First-principles data

With HSE06 hybrid DFT, we obtain for a random mixed crystal of In0.65Ga0.35TaO4 in #13 an energy of the lowest conduction band near the k-point (0.29, 0.49, 0.35) above the valence-band top of 5.51 eV, an energy gap to the conduction band edge at the zone-boundary point k = (0, 0.5, 0) of 5.60 eV and a gap from the valence-band maximum to the Γ-point conduction-band edge of 5.70 eV. With HSE06 hybrid DFT, we obtain for a random mixed crystal of In0.222Al3.778C3 in #166 an energy gap to the conduction band edge at the zone-boundary point k = (0, 0.5, 1) of 2.17 eV. With HSE06 hybrid DFT, we obtain for a random mixed crystal of Ga0.754In0.246P in #216 a L-point conduction-band edge relative to the valence-band top of 2.40 eV and an energy of the lowest conduction band near the k-point (0.39, 0.39, 0.39) above the valence-band top of 2.46 eV. Calculations on a random mixed crystal of Zr0.9Hf0.1S3 in #11 with HSE06 hybrid DFT yield a gap from the valence-band maximum to the Γ-point conduction-band edge of 2.03 eV and an energy gap to the conduction band edge at the zone-boundary point k = (0.5, 0, 0) of 2.43 eV. With HSE06 hybrid DFT, we obtain for a random mixed crystal of IrSbTe0.75S0.25 in #198 an energy of the lowest conduction band near the k-point (0.2, 0.2, 0) above the valence-band top of 1.60 eV, an energy of the lowest conduction band near the k-point (0.2, 0, 0) above the valence-band top of 1.61 eV and an energy of the lowest conduction band near the k-point (0.48, 0.48, 0.48) above the valence-band top of 1.73 eV. Calculations on a random mixed crystal of Sb0.733Bi1.267Te3 in #166 with HSE06 hybrid DFT yield an energy of the lowest conduction band near the k-point (0, 0.07, 1.04) above the valence-band top of 0.86 eV, an energy gap to the conduction band edge at the zone-boundary point k = (0.5, 0, 0.5) of 0.96 eV, an energy of the lowest conduction band near the k-point (0.07, 0.07, 0) above the valence-band top of 0.97 eV and an energy of the lowest conduction band near the k-point (0.23, 0, 0.8) above the valence-band top of 1.06 eV. With HSE06 hybrid DFT, we obtain for a random mixed crystal of Cu2ZnSi0.75Ge0.25S4 in #31 an energy of the lowest conduction band near the k-point (0, 0, 0.4) above the valence-band top of 2.53 eV and an energy of the lowest conduction band near the k-point (0, 0.5, 0.34) above the valence-band top of 2.59 eV. Calculations on a random alloy of Ca4BiAsO in I4/mmm with HSE06 hybrid DFT yield an energy of the lowest conduction band near the k-point (0, 0, 0.48) above the valence-band top of 1.80 eV. With HSE06 hybrid DFT, we obtain for a random mixed crystal of SrMg2SbAs in #164 an energy of the lowest conduction band near the k-point (0, 0.42, 0.38) above the valence-band top of 1.89 eV. With HSE06 hybrid DFT, we obtain for a random mixed crystal of CuAlS0.208Te1.792 in #122 an energy of the lowest conduction band near the k-point (0.06, 0, 1) above the valence-band top of 2.27 eV and an energy gap to the conduction band edge at the zone-boundary point k = (0.5, 0.5, 0) of 2.39 eV. With HSE06 hybrid DFT, we obtain for a random mixed crystal of CuSc0.633Al0.367O2 in #166 an energy of the lowest conduction band near the k-point (0.46, 0, 1.02) above the valence-band top of 3.59 eV and a gap from the valence-band maximum to the Γ-point conduction-band edge of 3.74 eV. With HSE06 hybrid DFT, we obtain for a random alloy of MgW0.5Mo0.5O4 in P2/c an energy of the lowest conduction band near the k-point (0, 0.34, 0) above the valence-band top of 4.27 eV, an energy of the lowest conduction band near the k-point (0.5, 0.44, 0) above the valence-band top of 4.44 eV, an energy of the lowest conduction band near the k-point (0.26, 0.36, −0.25) above the valence-band top of 4.44 eV, an energy of the lowest conduction band near the k-point (0.4, 0.29, 0.11) above the valence-band top of 4.48 eV and a gap from the valence-band maximum to the Γ-point conduction-band edge of 4.54 eV. Calculations on a random mixed crystal of W0.513Mo0.487S2 in #160 with HSE06 hybrid DFT yield an energy of the lowest conduction band near the k-point (0.18, 0.18, 0) above the valence-band top of 1.54 eV. Calculations on a random mixed crystal of CuAl0.65In0.35Te2 in #122 with HSE06 hybrid DFT yield an energy gap to the conduction band edge at the zone-boundary point k = (0.5, 0.5, 0) of 1.96 eV and an energy of the lowest conduction band near the k-point (0.06, 0, 1) above the valence-band top of 2.06 eV. Calculations on a random mixed crystal of Bi1.75Sb0.25Se3 in #62 with HSE06 hybrid DFT yield an energy of the lowest conduction band near the k-point (0, 0.14, 0) above the valence-band top of 1.58 eV, an energy of the lowest conduction band near the k-point (0.27, 0.29, 0) above the valence-band top of 1.62 eV and an energy gap to the conduction band edge at the zone-boundary point k = (0.5, 0, 0) of 1.85 eV. Calculations on a random mixed crystal of Cu2ZnGe0.625Sn0.375S4 in #121 with HSE06 hybrid DFT yield an energy gap to the conduction band edge at the zone-boundary point k = (0.5, 0.5, 0) of 1.73 eV. Calculations on a random mixed crystal of Ga0.625In0.375Se in #187 with HSE06 hybrid DFT yield a L-point conduction-band edge relative to the valence-band top of 1.96 eV. With HSE06 hybrid DFT, we obtain for a random mixed crystal of Tb0.75Lu0.25VO4 in #141 (remark: 4f levels left out) an energy of the lowest conduction band near the k-point (0, 0, 0.2) above the valence-band top of 4.65 eV. With HSE06 hybrid DFT, we obtain for a random mixed crystal of Sc2Te2.688Se0.312 in #70 an energy gap to the conduction band edge at the zone-boundary point k = (0, 1, 0) of 0.65 eV. Calculations on a random alloy of MoSeTe in P63/mmc with HSE06 hybrid DFT yield a K-valley conduction band energy relative to the VBM of 1.49 eV. Calculations on a random mixed crystal of ZrSi0.1Ge0.9O4 in #88 with HSE06 hybrid DFT yield an energy of the lowest conduction band near the k-point (0.39, 0.39, 0.89) above the valence-band top of 6.05 eV and an energy of the lowest conduction band near the k-point (0, 0, 0.64) above the valence-band top of 6.15 eV. With HSE06 hybrid DFT, we obtain for a random alloy of YNb0.35Ta0.65O4 in C2/c an energy of the lowest conduction band near the k-point (0.01, 0.11, 0.35) above the valence-band top of 5.42 eV, an energy of the lowest conduction band near the k-point (0, 0.85, 0) above the valence-band top of 5.49 eV, an energy of the lowest conduction band near the k-point (0.77, 0, −0.37) above the valence-band top of 5.52 eV and an energy of the lowest conduction band near the k-point (0.21, 1, −0.29) above the valence-band top of 5.57 eV. With HSE06 hybrid DFT, we obtain for a random mixed crystal of Ag0.375Cu0.625AlTe2 in #122 an energy gap to the conduction band edge at the zone-boundary point k = (0.5, 0.5, 0) of 2.42 eV and an energy of the lowest conduction band near the k-point (0.06, 0, 1) above the valence-band top of 2.55 eV. Calculations on a random mixed crystal of ZnGe0.25Sn0.75P2 in #122 with HSE06 hybrid DFT yield an energy gap to the conduction band edge at the zone-boundary point k = (0.5, 0.5, 0) of 1.88 eV, an energy of the lowest conduction band near the k-point (0.14, 0, 1) above the valence-band top of 1.93 eV and an energy of the lowest conduction band near the k-point (0, 0, 0.66) above the valence-band top of 2.10 eV. With HSE06 hybrid DFT, we obtain for a random alloy of GaP0.745As0.255 in F-43m a L-point conduction-band edge relative to the valence-band top of 2.28 eV and an energy of the lowest conduction band near the k-point (0.35, 0.35, 0.35) above the valence-band top of 2.48 eV. With HSE06 hybrid DFT, we obtain for a random mixed crystal of Y0.25La0.75NbO4 in #15 an energy of the lowest conduction band near the k-point (0.11, 0.01, 0.38) above the valence-band top of 5.38 eV, an energy of the lowest conduction band near the k-point (0.01, 0, 0.31) above the valence-band top of 5.47 eV and an energy of the lowest conduction band near the k-point (0.8, 0, −0.34) above the valence-band top of 5.56 eV. Calculations on a random mixed crystal of Cu2ZnGe0.5Sn0.5S4 in #121 with HSE06 hybrid DFT yield an energy gap to the conduction band edge at the zone-boundary point k = (0.5, 0.5, 0) of 1.70 eV. Calculations on a random mixed crystal of Sc0.35Y0.65VO4 in #88 with HSE06 hybrid DFT yield an energy of the lowest conduction band near the k-point (0.55, 0.38, 0) above the valence-band top of 4.33 eV and an energy of the lowest conduction band near the k-point (0.01, 0.27, 1) above the valence-band top of 4.45 eV. Calculations on a random mixed crystal of Bi2O2Te0.375Se0.625 in #139 with HSE06 hybrid DFT yield an energy gap to the conduction band edge at the zone-boundary point k = (0.5, 0.5, 0) of 1.14 eV. Calculations on a random alloy of LaLu0.625Sc0.375O3 in Pnma with HSE06 hybrid DFT yield an energy of the lowest conduction band near the k-point (0.05, 0.04, 0.25) above the valence-band top of 6.10 eV and an energy gap to the conduction band edge at the zone-boundary point k = (0.5, 0, 0.5) of 6.46 eV. With HSE06 hybrid DFT, we obtain for a random mixed crystal of PbHf0.5Zr0.5O3 in #55 an energy gap to the conduction band edge at the zone-boundary point k = (0.5, 0, 0) of 4.08 eV. With HSE06 hybrid DFT, we obtain for a random mixed crystal of CuGa0.367Sc0.633O2 in #166 an energy gap to the conduction band edge at the zone-boundary point k = (0.5, 0, 0.5) of 3.64 eV.